Calculated properties

Within DFT (PBEsol), Zr4PtCu (P4/mmm, #123) is found to have a DOS within ~0.2 eV of EF of 0.647 states/eV per atom, a GH of 49.99 GPa, a modulus of elasticity (Hill average) of 133.2 GPa, an elastic stiffness coefficient c11 of 204.8 GPa, an elastic stiffness coefficient c12 of 87.06 GPa and an elastic stiffness coefficient c13 of 113.1 GPa.

Within DFT (PBEsol), the (010) surface of Sr2ZnGeN (P21/m, #11) (5.6 Å film) is found to have a DOS within ~0.2 eV of EF of 0.283 states/eV per atom.

Within MS1, the (110) surface of MoCo2Al (P4/mmm) (9.5 Å film) is found to have a DOS within ~0.2 eV of EF of 0.793 states/eV per atom.

Within DFT-LDA, the (110) surface of CaMgAuIn (C2/m) (12.4 Å film) is found to have a DOS within ~0.2 eV of EF of 0.540 states/eV per atom.

Within r2SCAN meta-GGA, the (010) surface of IrPdSi2 (P21/m) (8.8 Å film) is found to have a DOS within ~0.2 eV of EF of 0.428 states/eV per atom.

Within r2SCAN meta-GGA, the (001) surface of Ba2Cu4Zn5 (C2/m) (18.7 Å film) is found to have a DOS within ~0.2 eV of EF of 0.475 states/eV per atom.

Within DFT-LDA, the (100) surface of CaMnAsH (P4/nmm, #129) (5.7 Å film) is found to have a DOS within ~0.2 eV of EF of 0.452 states/eV per atom, a DOS spin polarization near EF of -25.25 % and a maximum local spin moment of 3.241 Bohr magnetons.

A film, in (110) orientation, of MgAg2Cu (about 11 Å thick, with Au for the outermost Ag) was studied in r2SCAN meta-GGA, where its DOS within ~0.2 eV of EF equals 0.288 states/eV per atom.

The (11-20) surface of Y2SnC (P63/mmc, #194) (7.2 Å film) was studied in HSE06 hybrid DFT (remark: doubtful), where its DOS within ~0.2 eV of EF equals 0.407 states/eV per atom.

Within DFT (PBEsol), the (10-11) surface of Mn3Ga4 (R-3m, #166) (10.6 Å film) is found to have a DOS within ~0.2 eV of EF of 0.603 states/eV per atom, a DOS spin polarization near EF of -41.35 % and a maximum local spin moment of 3.376 Bohr magnetons.

Within WC, the (001) surface of LaPd4Ge2 (P42/mnm) (9.8 Å film) is found to have a DOS within ~0.2 eV of EF of 0.720 states/eV per atom.

The (001) surface of YScSi (I4/mmm, #139) (7.6 Å film) was studied in r2SCAN meta-GGA, where its DOS within ~0.2 eV of EF equals 1.408 states/eV per atom.

Within r2SCAN+SOC, the (110) surface of Hf2ZrTaSi2 (Fmm2, #42) (8.9 Å film) is found to have a DOS within ~0.2 eV of EF of 0.799 states/eV per atom.

Within BLYP, the (11-20) surface of CsPtF6 (R-3m, #166) (8.0 Å film) is found to have a DOS within ~0.2 eV of EF of 1.753 states/eV per atom.

The (100) surface of Mg2Pd5Al (Pbam, #55) (5.4 Å film) was studied in HSE06 hybrid DFT, where its DOS within ~0.2 eV of EF equals 0.279 states/eV per atom.

ScPdAuAg (I-4m2, #119) was studied in HSE06 hybrid DFT, where its DOS within ~0.2 eV of EF equals 0.322 states/eV per atom and its mean magnitude of the group velocity on the Fermi surface equals 6.336 10⁵ m/s.